MgHgSe2 (space group P3m1) by r2SCAN+rVV10 and r2SCAN (remark: signs depend on the cell's orientation) => piezoelectric coefficient d15 16.2 pC/N, piezoelectric coefficient d22 -0.8 pC/N, piezoelectric coefficient d31 4.9 pC/N, piezoelectric coefficient d33 -9.4 pC/N
Zn2MnSe3 (space group Cc) by r2SCAN and PBEsol+U (remark: signs depend on the cell's orientation) => piezoelectric coefficient d31 -0.3 pC/N, piezoelectric coefficient d32 -0.4 pC/N, piezoelectric coefficient d33 0.7 pC/N, piezoelectric coefficient d35 0.3 pC/N
hexagonal K2S2 (space group No. 189) by r2SCAN+rVV10 and r2SCAN (remark: signs depend on the cell's orientation) => piezoelectric coefficient d11 -2.5 pC/N
triclinic Mn3TeO8 (space group No. 1) by r2SCAN+U and HSE06 (remark: signs depend on the cell's orientation) => piezoelectric coefficient d11 0.5 pC/N, piezoelectric coefficient d12 0.2 pC/N, piezoelectric coefficient d13 0.0 pC/N, piezoelectric coefficient d14 0.0 pC/N, piezoelectric coefficient d15 1.4 pC/N, piezoelectric coefficient d16 1.0 pC/N
monoclinic BaCrSeO6 (space group No. 5) by r2SCAN and HSE06 (remark: signs depend on the cell's orientation) => piezoelectric coefficient d34 3.9 pC/N, piezoelectric coefficient d36 3.3 pC/N
triclinic BaLaNiNbO6 (space group No. 1) by r2SCAN+U and HSE06 (remark: signs depend on the cell's orientation) => piezoelectric coefficient d11 -4.4 pC/N, piezoelectric coefficient d12 3.8 pC/N, piezoelectric coefficient d13 -1.5 pC/N, piezoelectric coefficient d14 0.0 pC/N, piezoelectric coefficient d15 -3.0 pC/N, piezoelectric coefficient d16 1.4 pC/N
rhombohedral NH4Be2(BO3)F2 (space group No. 146) by r2SCAN+rVV10 and r2SCAN (remark: signs depend on the cell's orientation) => piezoelectric coefficient d11 0.0 pC/N, piezoelectric coefficient d14 1.7 pC/N, piezoelectric coefficient d15 -1.5 pC/N, piezoelectric coefficient d22 -0.4 pC/N, piezoelectric coefficient d31 -0.1 pC/N, piezoelectric coefficient d33 -6.3 pC/N
monoclinic Zn2Sn2AsP3 (space group No. 5) by DFT (r2SCAN) (remark: signs depend on the cell's orientation) => piezoelectric coefficient d34 0.4 pC/N, piezoelectric coefficient d36 0.6 pC/N